Simulation summary

DFT-r2SCAN run on Heusler AlPd2Zr, (100) face, a half-occupied layer of Pd termination above ZrAl finished: electron work function = 4.2 eV
DFT-r2SCAN run on ScNiC2 in P4/nmm, (001) surface, ending in ScC over C finished: electron work function = 3.5 eV